Computed values

Mn at the Sn position in rutile SnO2 in P42/mnm, No. 136 (charge -1, spin 2, about C2h symmetry, nucleus: Sn with 6 O at 2.04 to 2.08 Å, 3.69 Å from the atom with the most spin, mean of 4 alike) was studied in DD-PBE0 on HSE06 geometries (remark: the isotropic part lacks core polarization), where its isotropic ¹¹⁹Sn hyperfine coupling a equals -24.9 MHz and its axial ¹¹⁹Sn hyperfine coupling b (A∥ = a + 2b) equals -1.03 MHz.

Within r²SCAN + harmonic transition-state theory, a Si dangling bond (backed by two Si and one Ge, a model of the Pb1 centre) near the interface of SiO2 on Si0.75Ge0.25(001) strained to Si (1.0 Å into the Si0.75Ge0.25 from interface 1, total charge 0, reaction: Si-H + NH3 → Si-NH2 + H2) (remark: one path at one site in one model; the bonds that change differ from those named; an end point may not be fully relaxed; only H's modes are counted, with one too many at the saddle; no tunnelling; not checked against measurements) is found to have a kinetic isotope effect on the forward rate, hydrogen over deuterium (at 125 °C) of 1.4, a kinetic isotope effect on the forward rate, hydrogen over deuterium (at 400 °C) of 1.2, a kinetic isotope effect on the reverse rate, hydrogen over deuterium (at 125 °C) of 0.6 and a kinetic isotope effect on the reverse rate, hydrogen over deuterium (at 400 °C) of 0.9.

Within ωB97M-V/C-PCM//B3LYP-D4, the aqueous cleavage of the Si-H bond of Si-H at a corner of a ten-atom cage cut from silicon and capped with H, as on a (111) face (a cluster model of silicon) by HF with H3O⁺ (reactants plus 3 explicit H2O, preformed etchant complex conc. 1 M, direct non-adduct route) (remark: this method missed its lab check) is found to have a Gibbs energy of the reactant complex relative to the separated reactants (25 °C) of 41.9 kJ/mol, a Gibbs energy of the transition state relative to the separated reactants (Si-F forms, Si-H breaks and H transfer, 25 °C) of 160.1 kJ/mol and a Gibbs energy of the product complex relative to the separated reactants (25 °C) of -30.9 kJ/mol.

Al at the Si position neighboring antisite C on the Si sublattice in 3C-SiC (3C polytype, charge 0, spin 1/2, about Cs symmetry, nucleus: C with 4 C at 1.59 to 1.69 Å, part of the defect, 1.59 Å from the atom with the most spin) was studied in HSE06, where its principal ¹³C hyperfine value (smallest in size) equals -15.9 MHz, its principal ¹³C hyperfine value (middle in size) equals -19.3 MHz, its principal ¹³C hyperfine value (largest in size) equals -20.2 MHz and its core-polarization part of the isotropic ¹³C hyperfine coupling equals 0.91 MHz.

An ordered monolayer of the alkyne C8H6 (R-C≡CH → RCC* + ½ H2, R = phenyl) on Ni(111) (clean surface) (3.21 × 10¹⁴ molecules/cm², 1 per cell) was studied in optB88-vdW on rev-vdW-DF2 geometries (remark: this kind of calculation missed its lab check; such changes were mostly too negative; noisy by about 0.05 eV), where its change in work function on coating equals -1.20 eV.

An O atom (in Cl2MoO2; bonded to Mo, and to Si of the surface) of reacted MoO2Cl2 (turned into BrCl2MoO2 (with Br from the slab, on Si)) on Si(100)-(2×1), with one Br on each dimer atom (coverage 0.85 per nm²) was studied in HSE06 ΔSCF on r²SCAN+rVV10 geometries (remark: not checked against measurements; other products may be lower; less sure, as electrons probably drifted into a level that the hole pulls down), where its core-level O 1s binding-energy shift (relative to O bonded to Mo in gaseous MoO2Cl2) equals -2.06 eV.

P out-diffusion at the Mo(111) surface (θ = 1.9 P atoms nm⁻², segregation from the preferred site 2.15–4.3 Å deep to the preferred surface site) was studied in BEEF-vdW on rescaled rev-vdW-DF2 geometries (remark: not checked against measurements; run without spin, though it may be magnetic; metastable, as a structure with a displaced host atom lies over 1 eV lower; the saddle leads to a state with a displaced host atom; not the effective barrier, as the route passes a lower minimum that would trap the atom), where its energy of the saddle point relative to the starting site (without zero-point energy) equals 0.14 eV.

An N atom (in C2H6N; bonded to 2 C, and to 2 Ga of the surface) of reacted SiMe2(NMe2)2 (split into C4H12NSi (on Ga and O) and C2H6N (on Ga)) on bare β-Ga2O3(010) (coverage 0.73 per nm²) was studied in HSE06 ΔSCF on r²SCAN+rVV10 geometries (remark: not checked against measurements; the surface is metastable, as it has a lower form; other products may be lower), where its core-level N 1s binding-energy shift (relative to N bonded to 2 C and Si in gaseous SiMe2(NMe2)2) equals 1.38 eV.

Within r²SCAN on HSE06 geometries, La at the Hf position neighboring a Cu interstitial in baddeleyite-type HfO2 (charge -1, spin 1/2, about C1 symmetry, nucleus: La with 7 O at 2.24 to 2.46 Å, part of the defect, 3.05 Å from the atom with the most spin) (remark: hardly checked against measurements for such a metal; this charge is never the stable one; the isotropic part lacks core polarization) is found to have an isotropic ¹³⁹La hyperfine coupling a of -5.98 MHz and an axial ¹³⁹La hyperfine coupling b (A∥ = a + 2b) of 0.30 MHz.

Within PBEsol, Mg substituting for Si at the coincidence interface of Si-terminated CoSi2(111) with N-terminated WC-type TaN(0001) (one solute atom per 0.86 nm², matched at 7:12 surface cells, rotated by 10.9°, TaN strained by -2.2% and -2.2%) (remark: the same calculation in r2SCAN missed its lab check; an idealized interface, with no sites tried inside the TaN; a lower structure may exist; the clean interface may be only metastable; the conductor would break within itself first; the fracture surfaces are metastable) is found to have a Rice-Wang change in the work of separation per solute atom (negative if embrittling) (solute on the CoSi2 fracture surface) of 0.10 eV.

Within ωB97M-V/SMD//B3LYP-D4, the aqueous cleavage of the Ge-O bond of GeF3-OGe(OH)3 (a cluster model of GeO2) by HF with H3O⁺ (3 further explicit waters, etchant at 1 mol/L, its parts already together, associative path) (remark: this method missed its lab check) is found to have a Gibbs energy of the reactant complex relative to the separated reactants (25 °C) of 27.4 kJ/mol.

Within HSE06 on r²SCAN+rVV10 geometries, an SnS-type monolayer of SiGeS2 (Si and S above, Ge and S below) (in a form with no polar shift, on the polar form's lattice) (remark: not checked against measurements) is found to have an energy relative to the polar form of 1229.66 meV per 4-atom cell.

Within HSE06, Sr on Al's site in wurtzite AlN in P63mc (net spin 1 μB at charge 0 and 0 μB at charge -1) (remark: the carrier changes its orbital on the way; such barriers missed their lab check, and real ones can be far lower) is found to have a Marcus capture barrier (hole capture at charge -1) of 0.08 eV.

Within r²SCAN-D4//ωB97X-D3(BJ), the gas-phase conversion of TaCl5 to Ta(CH3CH2O)Cl4 via protonolysis by CH3CH2OH with release of HCl (remark: the same calculation in ωB97M-V missed its lab check on activation energies) is found to have an activation enthalpy at 298 K (from separated reactants, singlet path) of -24.6 kJ/mol.

Within r²SCAN on HSE06 geometries, a H interstitial neighboring a H interstitial in C-type Y2O3 (charge +1, spin 1/2, about C1 symmetry, nucleus: Y with 6 O at 2.28 to 2.30 Å and 1 H at 2.44 Å, 2.44 Å from the atom with the most spin) (remark: this charge is never the stable one) is found to have a net spin on the atom (in its Voronoi cell) of -0.002 electrons.

An O atom (bonded to 1 Si at 1.63 Å and 1 Hf at 2.07 Å with an angle of 137°; 3.6 Å from the defect's centre; 0.9 Å into the amorphous HfO2 from the interface) at a Si dangling bond (backed by three Si) with added Cl (charge 0; at the interface) in a stack of Si(001)–HfO2 interface was studied in HSE06 ΔSCF (remark: atoms' shifts narrowly missed their lab check; one small model of the interface), where its core-level O 1s binding-energy shift (relative to the same atom without the defect) equals -0.43 eV.